Calculated properties

methylated amorphous SiO2 (a model of SiOCH), with 2.8 Si-CH3 and 1.4 OH per nm², RuO4 adsorbed, 1.45 nm² cell, gas at 10 Pa | transition-state theory on ωB97M-V//r2SCAN+rVV10 (remark: not checked against measurements; a lower, reacted state exists; one patch of a glass that a learned potential made; the slab may have a lower form) | common logarithm of the fraction of sites occupied by the intact molecule at equilibrium at 250 °C, disregarding reactions -6.6
AlN(0001) with θ(NH2) = 0.75 and θ(NH3) = 0.25 per top-layer Al atom, dicarbonyl(methylcyclopentadienyl)(nitrosyl)molybdenum adsorbed, cell footprint 1.00 nm², gas pressure set to 10 Pa | transition-state theory on optB88-vdW//r2SCAN+rVV10 (remark: not checked against measurements; the polar slab has an unscreened field) | common logarithm of the fraction of sites occupied by the intact molecule at equilibrium at 250 °C, disregarding reactions -6.7
amorphous HfO2 film surface with an areal OH density of 6.7/nm², HfCl4 adsorbed on a full inhibitor layer of bis(dimethylamino)dimethylsilane (bound by SiMe2(NMe2)2 + H* → SiC4H12N* + C2H7N; 1.7 per nm²), cell footprint 1.19 nm², gas pressure set to 10 Pa | transition-state theory on HSE06-D3(BJ)//r2SCAN+rVV10 (remark: not checked against measurements; one patch of a glass that a learned potential made; with estimated vibrations) | common logarithm of the fraction of sites occupied by the intact molecule at equilibrium at 250 °C, disregarding reactions 0.0
clean Cu(111) surface, tetrakis(dimethylamido)molybdenum adsorbed, cell footprint 0.88 nm², gas pressure set to 10 Pa | transition-state theory on optB88-vdW//r2SCAN+rVV10 (remark: not checked against measurements; crowded by its periodic images) | common logarithm of the fraction of sites occupied by the intact molecule at equilibrium at 250 °C, disregarding reactions -4.8